{"formula": "heavily antimony-doped GaAs (F-43m, 1.4×10²¹ dopant atoms/cm³ on 6.25% of the arsenic sites)", "case": "periodically repeated neutral dopants, lattice constants fixed at the undoped r2SCAN values", "xc": "r2SCAN meta-GGA", "remark": "not checked against measurements", "theoretical ΔEg from dopant-induced strain only [eV]": -0.127}